Calculated properties

PET-OMAD-S (machine-learned potential) gives ScLaAl₂Si₂ (P3̄m1) (remark: without LO-TO splitting) a maximum zone-center phonon frequency (no LO-TO splitting) of 434 cm^-1. PBEsol gives Cu₂Al₂S₃Te (C2) (biaxially strained by +0.75% in the (100) plane) a strain energy of 0.595 meV atom⁻¹ and an average in-plane stress (tensile positive) of 0.633 GPa.